Crystal	Space group	Case	Method	Remark	Result
hexagonal La2O3(0001) hydroxylated to 10.0 OH/nm²	-	reaction OH* + H2S → SH* + H2O (surface group's replacement), slab model with a 1.20 nm² lateral cell	rev-vdW-DF2//r2SCAN+rVV10	not checked against measurements; no saddle was found; the barrier from the intact adsorbed state is unknown; the product isn't quite the equation's	overall barrier (largest rise from any state to a later one, desorption included) 0.36 eV
COOH adsorbed on Mo(110) with a precoverage of 10.7 CO nm⁻²	-	slab area 1.12 × 10⁻¹⁴ cm² per cell	rev-vdW-DF2	-	shortest bond from adsorbate O to surface Mo 2.17 Å; shortest bond from adsorbate C to surface Mo 2.19 Å; longest O-C bond length within the adsorbate 1.38 Å; O-H bond length within the adsorbate 0.98 Å
Nb4N3	I4/mmm	vacancy-assisted Mn migration, Nb-site substitutional–vacancy pair, vacancy also on the Nb site	PBEsol on r2SCAN geometries	the same calculation in r2SCAN missed its lab check	activation energy of diffusion at a fixed vacancy concentration 3.20 eV
HfZrO4	Pc	Ta–Sr defect pair (Ta_Hf–Sr_Hf), polar orthorhombic phase, Hf and Zr in alternate (001) planes, charge -2, spin 1/2, about C1 symmetry, nucleus: Zr with 7 O at 2.07 to 2.23 Å, 3.44 Å from the atom with the most spin	PBEsol on HSE06 geometries	not checked against measurements	quadrupole coupling eQVzz/h of ⁹¹Zr -23.9 MHz
α-Al2O3(1-102) (hydroxylated, terminal OH: 4.1 nm⁻², bridging OH: 4.1 nm⁻²)	-	band of the bend of OH bonded to Al and Hf (the higher in wavenumber of 2 such; one mode per cell) at the reacting site after the step O-H* + HfCl4 → O-HfCl3* + HCl, computational cell 1.2 nm² in area	r2SCAN+rVV10	such values missed their lab check in r2SCAN+rVV10; the product may have lower forms	harmonic wavenumber 986 cm-1; harmonic wavenumber with D in place of H 748 cm-1
C	Fd-3m	N_i at the 30° Shockley partial, Burgers vector 1/6⟨112⟩, line along ⟨110⟩, glide plane (111), core structure: glide set, with its core atoms paired along the line, one defect per 10.1 Å of line	HSE06 on r2SCAN geometries	the same calculation in r2SCAN missed its lab check in Si	binding energy to the dislocation (positive if they attract, Fermi level 0.07 eV above the valence band) 4.88 eV; binding energy to the dislocation (positive if they attract, Fermi level 5.13 eV above the valence band) 5.24 eV
single-silanol-terminated (101) surface of α-cristobalite SiO2 with a hydroxyl density of 4.9 nm⁻²	-	etch step (*O)3SiF + HF(g) → (*O)2SiF2 + *OH (HF breaking the Si-O back bond; biaxially strained by -2%), simulation box with 1.57 nm² in-plane area	r2SCAN+rVV10	not checked against measurements	adsorption energy before reaction (negative if bound) -0.69 eV; reaction energy (from the separated reactants to the product) 0.10 eV; reaction energy (from the separated reactants to the product, at the best site found) -0.49 eV
a single W adatom on Al(111) with Ta in a quarter of its top layer	-	-	transition-state theory on RPBE with r2SCAN+rVV10's prefactor	not checked against measurements; the adatom is metastable, as it's lower once it enters or rearranges the surface; the added element's arrangement is assumed; the prefactor is assumed, and may be tenfold off	rate per path of exchange with a surface atom (25 °C) 2.7e-06 s⁻¹; rate per path of exchange with a surface atom (100 °C) 0.011 s⁻¹; rate per path of exchange with a surface atom (250 °C) 150 s⁻¹; rate per path of exchange with a surface atom (400 °C) 30000 s⁻¹